1. orthorhombic PaAl4 in Imma, no. 74, neutral V_Pa: r2SCAN vacancy formation energy of the least electronegative element 2.72 eV, change in net magnetic moment per vacancy 0.00 μ_B